Crystal  Symmetry  Case  Theory  Result
P  Cmce  +1% (010) biaxial strain  TPSS  DOS within ~0.2 eV of EF 0.035 states/eV per atom
VMn  Pm-3m  -  PBEsol  DOS within ~0.2 eV of EF 0.360 states/eV per atom; mean Fermi speed 5.082 10⁵ m/s; G_Hill 128.3 GPa; aggregate Young's modulus Y (VRH) 331.5 GPa; elastic tensor component C11 531.7 GPa; elastic tensor component C12 131.9 GPa
Co₂PSb  P6̄m2  -  PBE  DOS within ~0.2 eV of EF 0.656 states/eV per atom; mean Fermi speed 4.505 10⁵ m/s
CoAl₄  C2/m  pressure: 10 GPa  r2SCAN  DOS within ~0.2 eV of EF 0.345 states/eV per atom
Al₂Cu  P4/mmm  -  LDA  DOS within ~0.2 eV of EF 0.290 states/eV per atom; energy relative to the Fm3̄m phase 157.3 meV per atom
TiMoSi  P-62m  -  PBEsol  DOS within ~0.2 eV of EF 0.925 states/eV per atom
VSn₂  P6₄22  +3.6% axial strain in the [0001] direction  PBEsol  DOS within ~0.2 eV of EF 0.662 states/eV per atom; DOS spin polarization near EF 24.74 %; largest single-site spin moment (m_max) 0.707 μ_B; total energy per atom referenced to zero strain 12.78 meV per atom; applied uniaxial stress (σ > 0 for tension) 6.043 GPa
CoNiGeSi  P2₁  -2% (001) biaxial strain  PBE  DOS within ~0.2 eV of EF 0.428 states/eV per atom; total energy per atom referenced to zero strain 7.135 meV per atom; average of the two in-plane principal stresses (tension taken as positive) -4.940 GPa
NaCl-type SnSb  -  -  vdW-DF-C09  DOS within ~0.2 eV of EF 0.440 states/eV per atom; mean Fermi speed 13.67 10⁵ m/s
Zr₅CN₄  C2/m  (100) biaxial strain, ε∥ = +3%, ε⊥ = 0  r2SCAN  DOS within ~0.2 eV of EF 0.294 states/eV per atom; average of the two in-plane principal stresses (tension taken as positive) 15.96 GPa
IrCu  P4/mmm  -  PBE  DOS within ~0.2 eV of EF 1.588 states/eV per atom; mean Fermi speed 3.282 10⁵ m/s; G_Hill 71.64 GPa; aggregate Young's modulus Y (VRH) 194.5 GPa; elastic tensor component C11 352.8 GPa; elastic tensor component C12 186.5 GPa
MgAlCH  P4/mmm  +0.75% uniaxial strain along [110]  RPBE  DOS within ~0.2 eV of EF 0.113 states/eV per atom; total energy per atom referenced to zero strain 0.255 meV per atom; applied uniaxial stress (σ > 0 for tension) 1.075 GPa
Nb₃Mo₃C₄  P4mm  -1.6% (001) biaxial strain  PBEsol  DOS within ~0.2 eV of EF 0.498 states/eV per atom; total energy per atom referenced to zero strain 13.16 meV per atom; average of the two in-plane principal stresses (tension taken as positive) -10.94 GPa
D022 TaAl₃  -  -  PBEsol  DOS within ~0.2 eV of EF 0.157 states/eV per atom; mean Fermi speed 3.499 10⁵ m/s
MgCu2-type LuAl₂  -  -  PW91  DOS within ~0.2 eV of EF 0.589 states/eV per atom
CdSnS₃  R3m  +1.5% axial strain in the [11̄00] direction  PBE+D3  DOS within ~0.2 eV of EF 0.229 states/eV per atom